DFT results

We ran DFT-HSE06 on a randomly mixed alloy of Y0.75Gd1.25WO6 [No. 19] and found that its calculated band gap is 4.96 eV.